{"formula": "Ti₂Al₇", "sg": "Fmmm, orthorhombic", "xc": "PBEsol", "mean atomic volume [Å³/atom]": 15.8}
{"formula": "CCl₂F₂ (CFC-12)", "sg": "Fdd2, orthorhombic", "case": "at 4 GPa", "xc": "SevenNet-l3i5+D3(BJ) (machine-learned potential)", "mean atomic volume [Å³/atom]": 15.7}
{"formula": "Ta₄Cu₅", "sg": "I4/mmm, tetragonal", "xc": "PBEsol", "mean atomic volume [Å³/atom]": 14.4}
{"formula": "Zr₃NiO", "sg": "Cmcm, orthorhombic", "case": "-2% (001) biaxial strain", "xc": "r²SCAN", "mean atomic volume [Å³/atom]": 15.6}
{"formula": "Sc5BiSe4", "sg": "Immm", "case": "-0.5% biaxial strain in the (001) plane", "xc": "PBEsol", "mean atomic volume [Å³/atom]": 20.8}
{"formula": "CSe₂ (carbon diselenide)", "sg": "Pa3̄, cubic", "xc": "optB88-vdW", "mean atomic volume [Å³/atom]": 29.7}
{"formula": "Ru₆CoAu", "sg": "Pm3̄, cubic", "xc": "PBEsol", "mean atomic volume [Å³/atom]": 13.8}
{"formula": "PtNO₂F₆", "sg": "Cmmm, orthorhombic", "xc": "r²SCAN+D3(BJ)", "mean atomic volume [Å³/atom]": 12.4}